Calculated properties

When Nb3AlC2 [P63/mmc] is calculated with DFT-PBEsol, the density of states within about 0.4 eV of the Fermi energy is 0.303 states/eV per atom. When Se substituting for P in P [Cmce] (1 in 24) is calculated with PBE+D3(BJ), the density of states within about 0.4 eV of the Fermi energy is 0.176 states/eV per atom. We ran DFT-PBEsol on a Nb-on-Ti substitution in PbTiSe3 [R3m] (dopant: Nb, 25%) and found that its density of states within about 0.4 eV of the Fermi energy is 0.487 states/eV per atom. We ran rVV10 on a Mg-on-Sc substitution in ScVBr6 [P-31m] (site fraction 1/6) (remark: doubtful) and found that its density of states within about 0.4 eV of the Fermi energy is 0.434 states/eV per atom and its degree of spin polarisation around EF is 99.68 %. When a C-on-N substitution (site 3 of 3) in Hf3Zr2N5 [Immm] (dopant: C, 20%) is calculated with DFT (r2SCAN), the density of states within about 0.4 eV of the Fermi energy is 0.281 states/eV per atom. We ran DFT (LDA) on an Al-on-Co substitution in RuCo2NiSi8 [P4/mmm] (site fraction 1/4) and found that its density of states within about 0.4 eV of the Fermi energy is 0.280 states/eV per atom. When BeZn [R-3m] is calculated with WC, the density of states within about 0.4 eV of the Fermi energy is 0.187 states/eV per atom. When an As-on-S substitution (next to 3 Ta) in NbTaS2Se2 [P3m1] (site fraction 1/8) is calculated with vdW-DF2, the density of states within about 0.4 eV of the Fermi energy is 0.614 states/eV per atom. We ran DFT (LDA) on a Hf-on-Nb substitution in TaNbC [P3m1] (dopant: Hf, 25%) and found that its density of states within about 0.4 eV of the Fermi energy is 0.449 states/eV per atom. We ran rSCAN on IrPtCu2Al8 [P422] and found that its density of states within about 0.4 eV of the Fermi energy is 0.351 states/eV per atom. We ran WC on TiBiFe2O6 [R3] (remark: not the ground state; doubtful) and found that its density of states within about 0.4 eV of the Fermi energy is 0.447 states/eV per atom and its degree of spin polarisation around EF is -89.43 %. When TiCrC2 [R-3m] is calculated with DFT (LDA), the density of states within about 0.4 eV of the Fermi energy is 0.541 states/eV per atom. We ran DFT (LDA) on a Ni-on-Co substitution in Co2Cu [P-3m1] (site fraction 1/18) and found that its density of states within about 0.4 eV of the Fermi energy is 0.971 states/eV per atom, its degree of spin polarisation around EF is -49.72 %, its cell spin magnetic moment is 26.32 μB and its maximum site-projected spin moment is 1.513 μB. We ran DFT (r2SCAN) on neutral antisite Ge on the Pd sublattice (site 1 of 2) in PdNiGeSi [Pm] (periodic cell with 32 atoms) and found that its density of states within about 0.4 eV of the Fermi energy is 0.309 states/eV per atom. We ran DFT-PBE on neutral antisite Ta on the Ti sublattice (site 3 of 4) in Ti4TaNbRu6 [I4mm] (periodic cell with 24 atoms) (remark: doubtful) and found that its density of states within about 0.4 eV of the Fermi energy is 0.739 states/eV per atom. When a Sb-on-Mo substitution in MoSiC2 [P-4m2] (site fraction 1/8) is calculated with DFT (LDA), the density of states within about 0.4 eV of the Fermi energy is 0.584 states/eV per atom. We ran WC on CsCl-type ruthenium monoaluminide and found that its density of states within about 0.4 eV of the Fermi energy is 0.734 states/eV per atom. We ran DFT (r2SCAN) on a Hf-on-Ti substitution in TiAlAs [Fdd2] (1 in every 8, with +2.4% equibiaxial strain parallel to (001) in the ordered crystal's frame) and found that its density of states within about 0.4 eV of the Fermi energy is 0.347 states/eV per atom. We ran WC on LaLuRh6B4 [P6/mmm] and found that its density of states within about 0.4 eV of the Fermi energy is 0.381 states/eV per atom. We ran r²SCAN+rVV10 on a neutral Fe vacancy in FeNi [R-3m] (32-atom cell) and found that its density of states within about 0.4 eV of the Fermi energy is 0.877 states/eV per atom, its degree of spin polarisation around EF is -69.53 %, its cell spin magnetic moment is 53.36 μB and its maximum site-projected spin moment is 2.861 μB. When a Te-on-Sb substitution (next to 1 Cu and 3 Mg) in SrMgCuSb2 [P3m1] (site fraction 1/12) is calculated with DFT-PBE, the density of states within about 0.4 eV of the Fermi energy is 0.361 states/eV per atom. When Hf2CN [P4/mmm] is calculated with DFT-PBEsol, the density of states within about 0.4 eV of the Fermi energy is 0.221 states/eV per atom. When neutral antisite Co on the Al sublattice (site 2 of 3) in IrCoCu2Al4 [Cmm2] (periodic cell with 32 atoms) is calculated with DFT-PBEsol, the density of states within about 0.4 eV of the Fermi energy is 0.300 states/eV per atom, the degree of spin polarisation around EF is -47.74 %, the cell spin magnetic moment is 2.89 μB and the maximum site-projected spin moment is 1.804 μB. When HfTiC [Cmmm] is calculated with DFT-PBEsol, the density of states within about 0.4 eV of the Fermi energy is 0.604 states/eV per atom.